Simulation summary

Within DFT-PBEsol, ZrSc2Ba3O9 (space group P-3m1, trigonal) ((11-20)-plane biaxial strain: +1.5%) (remark: without LO-TO splitting) is found to have a highest Γ-point phonon frequency of 691 cm^-1.
Within DFT-r2SCAN, Pd3ScMg2 (space group P4/mmm, tetragonal) (remark: without LO-TO splitting) is found to have a highest Γ-point phonon frequency of 301 cm^-1.
Sr4AsSbBr2 (space group P2/m, monoclinic) was studied in DFT-PBEsol (remark: without LO-TO splitting), where its highest Γ-point phonon frequency equals 156 cm^-1.
Within DFT-PBEsol, stannite SnCdCu2S4 (remark: without LO-TO splitting) is found to have a highest Γ-point phonon frequency of 338 cm^-1.